ZrAuGe₂ (P4/mmm, no. 123), neutral Ge_Au defect, 32-atom cell
functional: PBEsol
density of states within about 0.4 eV of the Fermi level: 0.459 states/eV per atom

MoCrC (P3m1, no. 156), (11-20) surface, 7.3 Å film
functional: LDA
work function: 4.41 eV

AgCu₅ (Amm2, no. 38), (110) surface, 5.5 Å film
functional: r2SCAN
surface energy: 1.54 J/m²

Pd₂NiZn (Fm-3m, no. 225)
functional: PBEsol
density of states within about 0.4 eV of the Fermi level: 1.249 states/eV per atom
spin polarisation near the Fermi level: -44.87 %
largest spin moment on one atom: 0.489 μB

NbSn₂ (I4/mmm, no. 139)
functional: r2SCAN+D3(BJ)-ATM
theoretical band gap: 0.00 eV
measured: NbSn2 (Fddd): band gap 0 eV (a metal, no gap)

Ru₄Ir (P-6m2, no. 187), Pd_Ru defect (site 1 of 5), 4.17% Pd
functional: r2SCAN
density of states within about 0.4 eV of the Fermi level: 0.828 states/eV per atom

Zr₂TeSe (Pmc2₁, no. 26)
functional: vdW-DF-cx
volume: 22.5 Å³ per atom

PbSn4Te5 (C2/m), Sb substituting for Sn (site 2 of 2), 1 in 12
functional: HSE06
remark: doubtful: it includes the strain energy of another functional's geometry
substitution energy: 1.17 eV

ZnMoF₆ (C2/m, no. 12), sheet, 2 layers
functional: HSE06
electron affinity: 5.52 eV

NbMo₂Se₆, sheet
functional: HISS
theoretical gap between filled and empty levels: 0.808 eV
largest spin moment on one atom: 0.624 μB

Ti₂Mo₂Rh (I4/mmm, no. 139), (110) surface, 8.8 Å film
functional: vdW-DF
density of states within about 0.2 eV of the Fermi level: 0.862 states/eV per atom

Ge₃C (Imm2, no. 44)
functional: BEEF-vdW
remark: doubtful: it includes the strain energy of another functional's geometry
formation energy: 0.67 eV per atom

PtGaSi (P4/nmm, no. 129)
functional: PBEsol
bulk modulus: 145 GPa

Ca₃Al₂Si₂ (C2/m, no. 12), Ge_Al defect, 1 in 10
functional: r2SCAN
lattice constant a: 6.101 Å
lattice constant b: 18.41 Å
lattice constant c: 4.066 Å
mean distance from the doped site to its 3 nearest neighbours: 2.481 Å
change in volume per atom: -0.670 %

ZrS₂, sheet
functional: MS2
electron affinity: 5.20 eV

BaMg₂PtSi (I4mm, no. 107), neutral v_Mg defect, 25-atom cell, from the pure elements
functional: MACE-MPA-0 (machine-learned potential)
formation energy: 1.79 eV

Mo₁₂Ir₂PtAl (Pmm2, no. 25), neutral v_Mo defect (next to 2 Ir, 10 Mo and 2 Pt), 32-atom cell, from the pure elements
functional: MACE-MPA-0 (machine-learned potential)
formation energy: 2.02 eV

Ba₃Au₄, (010) film, about 12 Å thick
functional: HSE06
theoretical band gap: 0.00 eV

Sn₂Se₃ (R-3m, no. 166)
functional: r2SCAN
density of states within about 0.2 eV of the Fermi level: 0.339 states/eV per atom

MgYCu₄ (F-43m, no. 216), Ni_Cu defect, 1 in 16
functional: r2SCAN
lattice constant a: 7.152 Å
mean distance from the doped site to its 6 nearest neighbours: 2.518 Å
change in volume per atom: -0.705 %

LiBa₂RuO₆ (Fm-3m, no. 225), Ca_Ba defect, 1 in 8
functional: MS0
remark: doubtful: it includes the strain energy of another functional's geometry
substitution energy: 0.76 eV

Ti₄C₂SSe (P-6m2, no. 187), (11-20) surface, 8.0 Å film
functional: r2SCAN+D3(BJ)-ATM
density of states within about 0.2 eV of the Fermi level: 0.512 states/eV per atom

Y₃PdCu₂ (P4/mmm, no. 123)
functional: PET-OMat-S (machine-learned potential)
lowest optical phonon at the zone centre (negative if imaginary): 64.29 cm⁻¹

Li₆CuB₄O₁₀ (P1, no. 1)
functional: PBEsol
largest spin moment on one atom: 0.605 μB

Ta₂Nb₂MoP₅ (P-6m2, no. 187)
functional: r2SCAN-L
density of states within about 0.4 eV of the Fermi level: 0.314 states/eV per atom

VRe2O8 (P-3m1)
functional: PBEsol+DMFT
largest lasting moment of a d shell in the paramagnet: 2.762 μB
largest instantaneous moment of a d shell: 2.913 μB

LiAlSe₂ (I-42d, no. 122)
functional: r2SCAN
electron effective mass: 0.40 electron masses

GaAl₅P₆ (R3, no. 146), neutral v_Ga defect, 48-atom cell
functional: mBJ
net spin moment of the cell: 3 μB
largest spin moment on one atom: 0.323 μB

Ra₂TeH₂, (101) film, about 8 Å thick (on the ordered crystal's own axes)
functional: HSE06
electron affinity: 0.76 eV

chalcopyrite AgAlS2 (I-42d)
functional: PBEsol
bulk modulus: 75 GPa

MnNi5P (P4/mmm), neutral Ni interstitial, 28-atom cell, from the pure elements
functional: PET-OMat-S (machine-learned potential)
formation energy: 0.82 eV

BeZn₂Te₃ (Imm2, no. 44)
functional: MS0
theoretical smallest direct gap: 2.156 eV